{"formula": "Σ = 5 (310) CSL boundary in Mo with B and P segregants", "xc": "PBE", "grain-boundary energy γGB [J m-2]": -1.23, "grain-boundary embrittlement energy E_emb [eV per solute]": 0.026, "E_seg (weakest-bound solute) [eV]": -2.21, "GB excess volume [Å]": 0.620}
{"formula": "intermetallic Sc2OsIr", "sg": "#225", "case": "(111)-oriented surface", "xc": "r2SCAN", "γ_surf [J m-2]": 2.46}
{"formula": "copper thorium nitride (Cu2ThN2)", "sg": "#164", "xc": "r2SCAN", "total magnetic moment per atom [μB/atom]": 0.00}
{"formula": "BaUSi2O8", "sg": "#63", "xc": "r2SCAN (on a learned potential's structures, which DFT didn't relax again where its forces were small, with any size correction from that potential's own relaxations)", "Cu interstitial migration barrier [eV]": 0.33}
{"formula": "thorium osmium silicide (ThOsSi3)", "sg": "#107", "case": "(101)-oriented surface", "xc": "r2SCAN", "γ_surf [J m-2]": 1.69}
{"formula": "Ba2OI2", "sg": "Ibam", "xc": "r2SCAN+rVV10", "volume [Å3/atom]": 35.4}
{"formula": "HfBH", "sg": "Cmcm", "xc": "r2SCAN", "calculated density [g cm⁻³]": 11.16, "energy above the convex hull of competing phases [meV atom⁻¹]": 20, "cohesive energy of the solid [eV per atom]": 5.75, "density of states at the Fermi level [per eV per atom]": 0.12}
{"formula": "cesium lutetium arsenide (Cs3LuAs2)", "sg": "#49", "xc": "r2SCAN+rVV10", "heat of formation [eV per atom]": -0.88}
{"formula": "ZnTe with 10^19 phosphorus dopant atoms per cubic centimetre, synthesized at 900 °C with the anion share set to 0.35", "xc": "Our DFT code (r2SCAN)", "common logarithm of the number of holes per cubic centimeter": 19.00, "acceptor transition level relative to the VBM [eV]": 0.0447, "compensating charge density (log10 of the value in cm⁻³)": 12.51, "chemical-potential supersaturation [eV]": -0.594}
{"formula": "ZnTe with 10^17.63 phosphorus dopant atoms per cubic centimetre, synthesized at 720 °C with the anion share set to 1", "xc": "Our DFT code (r2SCAN)", "common logarithm of the number of holes per cubic centimeter": 18.83, "acceptor transition level relative to the VBM [eV]": 0.0447, "compensating charge density (log10 of the value in cm⁻³)": 12.4, "chemical-potential supersaturation [eV]": -0.231}
{"formula": "ThRhSb", "sg": "Pnma", "xc": "r2SCAN", "calculated density [g cm⁻³]": 10.50, "energy above the convex hull of competing phases [meV atom⁻¹]": 91, "cohesive energy of the solid [eV per atom]": 5.73, "density of states at the Fermi level [per eV per atom]": 0.04}
{"formula": "lithium magnesium indium oxide (LiMg2InO4)", "sg": "#65", "xc": "r2SCAN", "calculated density [g cm⁻³]": 4.85, "cohesive energy of the solid [eV per atom]": 4.76}
{"formula": "X1 phase yttrium monosilicate", "xc": "PBEsol", "calculated density [g cm⁻³]": 4.81, "experiment": "Y2SiO5 (C2/c): density = 4490 kg/m³ (I2/a setting)"}
{"formula": "TbNiBN", "sg": "#129", "xc": "r2SCAN", "calculated density [g cm⁻³]": 8.79, "energy above the convex hull of competing phases [meV atom⁻¹]": -19, "density of states at the Fermi level [per eV per atom]": 0.35}
{"formula": "magnesium osmium hydride (Mg2OsH6)", "sg": "#225", "case": "point defect Sc_Mg", "xc": "HSE06", "acceptor transition level of the defect above the valence band maximum (HSE06) [eV]": 4.64}
{"formula": "perovskite barium tin oxide", "case": "(110)-oriented surface", "xc": "r2SCAN+rVV10", "γ_surf [J m-2]": 1.69}
{"formula": "HfN on 2.83 nm HfO2 and 0.5 nm SiO2, cap plane with 1 Al, oxygen plane with 2 C and 1 N", "xc": "drift-diffusion with the PBEsol/HSE06 barrier", "Vth [V]": 0.404, "channel charge Qch/q [10¹²/cm²]": 4.24}
{"formula": "GaSb with 10^20.56 beryllium dopant atoms per cubic centimetre, synthesized at 700 °C with the anion share set to 0.9", "xc": "Our DFT code (r2SCAN)", "acceptor transition level relative to the VBM [eV]": 0.00997, "decimal logarithm of the solubility in atoms per cubic centimetre": 20.64}
{"formula": "Ni2TlP2", "sg": "I4/mmm", "xc": "r2SCAN", "total magnetic moment per atom [μB/atom]": 0.00}
{"formula": "Sr2Pt2Cd", "sg": "Immm", "case": "(001) surface", "xc": "PBE", "E_vac − EF [eV]": 2.21}
{"formula": "Al2In2PAs3/Al3InAs2Sb2 heterostructure with an anion-first interface and −2% strain in Al3InAs2Sb2", "xc": "Our DFT code (LDA)", "remark": "positive if it keeps its carrier in the second material", "valence band offset [eV]": 0.292, "offset between the conduction band minima [eV]": -0.120}
{"formula": "lanthanum copper germanide (LaCu2Ge2)", "sg": "#139", "xc": "r2SCAN", "calculated density [g cm⁻³]": 7.55, "energy above the convex hull of competing phases [meV atom⁻¹]": -60, "cohesive energy of the solid [eV per atom]": 4.50, "density of states at the Fermi level [per eV per atom]": 0.28}
{"formula": "Pr2OSe2", "sg": "P21/c", "xc": "HSE06", "remark": "4f moments left out", "total magnetic moment per atom [μB/atom]": 0.00}
{"formula": "GaN (Ge knock-on, strain +1.5%)", "xc": "VASP (LDA)", "incident-electron energy threshold for knock-on damage [keV]": 535, "vacancy–interstitial pair formation energy [eV]": 11.4, "return barrier [eV]": 0.923, "defect-pair relaxation volume V_rel [Å³]": 19.0}